{"formula": "GaAl2BAs4", "sg": "Cm", "xc": "GLLB-SC", "calculated VBM–CBM gap [eV]": 0.64}
{"formula": "Zn2SSe", "sg": "P4/nmm", "xc": "PET-MAD-S 1.6 (machine-learned potential)", "volume [Å3/atom]": 17.5}